Simulation summary

gaseous RuH2(CO)2 (name: dicarbonyldihydridoruthenium) was studied in ωB97M-V//ωB97X-D3(BJ), where its Ru 4d share of the extra electron's orbital in the relaxed anion equals 81 %, its O 2p share of the extra electron's orbital in the relaxed anion equals 9 %, its C 2p share of the extra electron's orbital in the relaxed anion equals 9 % and its root-mean-square radius of the extra electron's orbital in the relaxed anion equals 1.4 Å.
Within ωB97M-V//ωB97X-D3(BJ), gaseous RuMe(CO) (name: carbonyl(methyl)ruthenium) (remark: a ground state's spin is unsure) is found to have a Ru 4d share of the extra electron's orbital in the relaxed anion of 100 % and a root-mean-square radius of the extra electron's orbital in the relaxed anion of 1.1 Å.
Within ωB97M-V//ωB97X-D3(BJ), gaseous Ru(allyl)(CO)2 (name: (allyl)dicarbonylruthenium) is found to have a Ru 4d share of the extra electron's orbital in the relaxed anion of 78 %, a Ru 5s share of the extra electron's orbital in the relaxed anion of 15 % and a root-mean-square radius of the extra electron's orbital in the relaxed anion of 1.4 Å.
gaseous RuF(CO) (name: carbonylfluororuthenium) was studied in ωB97M-V//ωB97X-D3(BJ), where its Ru 4d share of the extra electron's orbital in the relaxed anion equals 100 % and its root-mean-square radius of the extra electron's orbital in the relaxed anion equals 1.1 Å.